First-principles data

Calculations on cubic Pb2MgWO6 with HSE06 yield a calculated smallest valence-to-conduction band separation at the same k-point of 3.83 eV and a calculated fundamental gap including spin–orbit effects of 3.42 eV.
With Meep, on r²SCAN, we obtain for rhombohedral CrTi3S6 (space group R-3, No. 148) an extinction ratio of the wire-grid polariser at a wavelength of 365 nm of 15.8 dB and a pass-axis transmittance of the wire grid at 365 nm of 70 %.
With HSE06, we obtain for zincblende MgSe a calculated smallest valence-to-conduction band separation at the same k-point of 3.62 eV and a calculated fundamental gap including spin–orbit effects of 3.49 eV. When it is measured, the band gap is 4.05 eV (zinc blende, 300 K).
Calculations on trigonal BaSiTeO6 (space group P312, No. 149) with HSE06 yield a volume per atom of 13.9 Å³ per atom.
Calculations on cubic MnOs(211) surface (space group Pm-3m, No. 221) with r²SCAN yield an electron work function of 4.32 eV.
Calculations on Ni2Co(PO4)2 (space group P21/c) with r²SCAN+U (remark: the magnetic order is undecided) yield a maximum local magnetic moment of 2.63 Bohr magnetons, a μ0M of 0.25 T and a FM stabilisation energy against the most favourable competing order of -5 meV per magnetic atom.
With r²SCAN+rVV10, from the optical spectrum, we obtain for monoclinic Mg6AgIn3 (space group P21/m, No. 11) an intraband plasma frequency of 6.26 eV.
Calculations on orthorhombic Ti2Ta3B6 (space group Cmmm, No. 65) with r²SCAN yield a K0 of 276 GPa.
With r²SCANh, of the electrons alone, at long wavelengths, we obtain for MgSnAsP (space group Cc) a birefringence Δn of 0.106 and a refraction index of 2.889.
Calculations on trigonal Mg2Al2TeSe4(0001) surface (space group P-3m1, No. 164) with r²SCAN+rVV10 yield a surface energy σ of 0.12 J/m².
With r²SCAN, we obtain for tetragonal TaNb2B2(310) surface (space group P4/mbm, No. 127) an electron work function of 4.14 eV.
Calculations on orthorhombic K2Zn6O7 (space group Pnnm, No. 58) with HSE06 yield a calculated smallest valence-to-conduction band separation at the same k-point of 2.54 eV.
With r²SCAN, we obtain for tetragonal CaAu4Cd2 (space group I4/mmm, No. 139) a volume per atom of 20.3 Å³ per atom.
With Meep, on r²SCAN, we obtain for orthorhombic Sr2LaCu4O8 (space group Cmmm, No. 65) a dense-line contrast of the mask of 99.9 % and a best focus (BF) difference between two pitches on the photomask of 12.7 nm.
Calculations on rhombohedral RaMg2(AsO4)2 (space group R-3, No. 148) with r²SCAN yield a volume per atom of 13.5 Å³ per atom.
Calculations on tetragonal Zn2PBr (space group I-42d, No. 122) with HSE06 yield a volume per atom of 24.0 Å³ per atom.
With HSE06, we obtain for SiSe (space group Cmc21) a calculated band gap Eg of 0.91 eV.
Calculations on tetragonal ScRh4In3 (space group I4/mmm, No. 139) with r²SCAN+rVV10, from the Fermi surface yield an average plasma frequency of 3.96 eV.
With r²SCAN, we obtain for hexagonal MgNi3Si2 (space group P63/mmc, No. 194) a ħω_p (r²SCAN) of 5.61 eV, a r2SCAN resistivity of a square wire of width 8 nm at 300 K of 17.5 μΩ cm, an electrical resistivity due to phonon scattering at 77 K, calculated with Ziman's formula and the r2SCAN functional of 1.45 μΩ cm, a Drude momentum relaxation time at T = 300 K calculated with r²SCAN of 14.5 fs, a phonon-limited (1/ρ)(dρ/dT) at T = 300 K from r2SCAN of 0.379 % per K and a ratio of the largest to the smallest principal resistivity calculated with r2SCAN of 2.82.
Calculations on Ruddlesden-Popper Sr2CoO4 with r²SCAN, from the optical spectrum yield an intraband plasma frequency of 2.82 eV.
With r²SCAN+rVV10, we obtain for rhombohedral NdBiAl2O6 (space group R3, No. 146) (remark: 4f moments left out) a net magnetic moment μ of 0.00 Bohr magnetons per atom.
With HSE06, we obtain for monoclinic Ba2MgSi2O7 a calculated smallest valence-to-conduction band separation at the same k-point of 6.47 eV.
With r²SCAN, we obtain for Sc3Hf2N4 (space group P-3m1) a principal plasma energy ratio ħω_p,mid/ħω_p,max of 1, a solar absorptance of a flat surface of 41 %, a light transmittance τv of a layer of thickness 10 nm under daylight illumination of 52 %, a −Re(ε)/Im(ε) at a wavelength of 633 nm of 0.76, a reflectivity R(λ = 633 nm) of 64 % and a polarization-dependent reflectance difference (633 nm) of 0 points.
With r²SCAN, we obtain for the (111) surface of NaBaB12 (space group Fm-3m) a surface energy σ of 1.82 J/m².